{"compound": "C–O bond scission in CO* to give C* + O* on the Ru(0001) surface precovered with 5.9 CO/nm²", "system": "A = 1.02 nm²", "method": "harmonic transition-state theory on optB88-vdW//rev-vdW-DF2", "remark": "the same calculation in rev-vdW-DF2 missed its lab check on clean surfaces' barriers", "log10 of the forward rate constant in s⁻¹ (200 °C)": -10.0, "log10 of the forward rate constant in s⁻¹ (300 °C)": -6.1, "log10 of the forward rate constant in s⁻¹ (400 °C)": -3.4, "log10 of the backward rate constant in s⁻¹ (300 °C, per site at unit coverages)": -4.8}